Calculations on one N2 molecule in amorphous HfSiO4 network (lowest-energy interstitial site of one cell, centre 2.97 Å from the nearest pristine host atom, shortest contact with the host N···O 2.84 Å) with r²SCAN on r²SCAN+rVV10 geometries (remark: not checked against measurements; a learned potential made the glass) yield a solution energy E_sol (gas-phase reference, negative = bound) of -0.04 eV.

With PBE0-D3(BJ) on r²SCAN+rVV10 geometries, we obtain for one Xe atom in OSG (SiCOH) with a Si-CH2-Si to Si-O-Si ratio of 1:3 (Si32C16O48H32 cell) (lowest-energy interstitial site of one cell, centre 3.44 Å from the nearest pristine host atom, shortest contact with the host Xe···H 3.46 Å) (remark: not checked against measurements; the glass is a bond-switching model) a solution energy E_sol (gas-phase reference, negative = bound) of -0.42 eV.

Calculations on P bound to the Ni vacancy in nickel monoaluminide (NiAl) in Pm-3m, No. 221 (8 Al and 6 Ni around P, counting Ni vacancy formation relative to pure Ni, P supplied by PH3 with loss of H2) with RPBE on rescaled r²SCAN geometries (remark: not checked against measurements) yield an E_sol (no ZPE) of 2.19 eV and an E_sol incl. r2SCAN ZPE of 2.00 eV.

Calculations on P trapped at a vacancy of Si in TiSi2 in Fddd (P next to 5 Ti and 9 Si, including the vacancy's formation, P taken from P2 gas, removed Si referred to the pure element) with PBEsol on rescaled r²SCAN geometries (remark: not checked against measurements) yield an E_sol (no ZPE) of -1.63 eV and an E_sol incl. r2SCAN ZPE of -1.60 eV.

With r²SCAN+rVV10, we obtain for one CO molecule in a-SiBCN (8 at.% H, Si28B24N54C8H10 supercell) (lowest-energy interstitial site of one cell, centre 2.71 Å from the nearest pristine host atom, shortest contact with the host C···H 2.39 Å) (remark: not checked against measurements; the glass is a bond-switching model; for the intact gas, which may also react with the glass) a solution energy E_sol (gas-phase reference, negative = bound) of -0.33 eV and a change in zero-point energy on dissolution of 0.04 eV.

Calculations on a F_i center in aluminium (Al) in Fm-3m, No. 225 (lowest-energy site, F coordinated by 4 Al, relative to gas-phase F2) with r²SCAN+rVV10 on rescaled r²SCAN geometries (remark: not checked against measurements) yield an E_sol (no ZPE) of -2.23 eV and an E_sol incl. r2SCAN ZPE of -2.22 eV.

Calculations on an Ag_i center in titanium (Ti) in P6_3/mmc, No. 194 with RPBE on r²SCAN geometries (remark: not checked against measurements; it pushes an atom of Ti off its site) yield an E_sol(Ag) vs. bulk Ag of 2.87 eV.

With HSE06 on r²SCAN geometries, we obtain for an interstitial Ba solute atom in organically modified silicate glass (SiCOH) with two methyl groups to every three Si (q = +1, EF = Eg/2 above the VBM, average of the lowest-energy sites of all cells) (remark: not checked against measurements; the glass is a bond-switching model) a solution energy with a gas-phase Ba atom as reference of -2.42 eV.

With PBEsol on r²SCAN geometries, we obtain for one additional Li atom in an amorphous SiOₓ network with x = 1.5 (q = +1, EF = Eg/2 above the VBM, average of the lowest-energy sites of all cells) (remark: not checked against measurements; the glass is a bond-switching model) an insertion energy relative to bulk Li of -0.98 eV and a solution energy with a gas-phase Li atom as reference of -2.66 eV.

Calculations on a P_i center in AlIr in Pm-3m, No. 221 (energetically preferred site, P with 2 Al and 4 Ir neighbors, referenced to P2 gas) with RPBE on rescaled r²SCAN geometries (remark: not checked against measurements; the real crystal is probably full of vacancies, unlike this ideal one; the small cell strains the interstitial, raising its energy) yield an E_sol (no ZPE) of 5.35 eV and an E_sol incl. r2SCAN ZPE of 5.41 eV.

Calculations on one H2 molecule in a-BN with sp² hybridization (lowest-energy interstitial site of one cell, centre 2.99 Å from the nearest pristine host atom, shortest contact with the host H···B 2.95 Å) with r²SCAN+rVV10 (remark: not checked against measurements; the glass is a bond-switching model; for the intact gas, which may also react with the glass) yield a solution energy E_sol (gas-phase reference, negative = bound) of -0.19 eV and a change in zero-point energy on dissolution of 0.05 eV.

With rev-vdW-DF2 on r²SCAN+rVV10 geometries, we obtain for one Kr atom in porous methylated silica glass (SiCOH) containing two CH3 groups per three Si (modeled by Si27C18O45H54) (lowest-energy interstitial site of one cell, centre 2.71 Å from the nearest pristine host atom, shortest contact with the host Kr···H 3.07 Å) (remark: not checked against measurements; the glass is a bond-switching model) a solution energy E_sol (gas-phase reference, negative = bound) of -0.23 eV.

With PBEsol on r²SCAN geometries, we obtain for an Al_Ti center in titanium mononitride (TiN) in Fm-3m, No. 225 (remark: not checked against measurements) a solution energy of Al relative to bulk Al and bulk Ti of 1.74 eV.

With r²SCAN+rVV10 on rescaled r²SCAN geometries, we obtain for vacancy-trapped chlorine in platinum (Pt) in Fm-3m, No. 225 (relative to the vacancy-free host, Cl adjacent to 9 Pt, HCl as Cl source and H2 as by-product) (remark: not checked against measurements; run without spin, though r2SCAN would give the crystal moments) an E_sol (no ZPE) of 3.47 eV and an E_sol incl. r2SCAN ZPE of 3.46 eV.

With r²SCAN, we obtain for a Pt_C center in titanium monocarbide (TiC) in Fm-3m, No. 225 (remark: not checked against measurements) a Pt impurity formation energy, referenced to bulk Pt and diamond of 4.70 eV.

Calculations on an interstitial Mo in fluorinated silica glass (SiOF) containing 7% F (q = +3, EF = Eg/2 above the VBM, average of the lowest-energy sites of all cells) with PBEsol on r²SCAN geometries (remark: not checked against measurements; the glass is a bond-switching model) yield an insertion energy relative to bulk Mo of 9.10 eV and a solution energy with a gas-phase Mo atom as reference of 1.98 eV.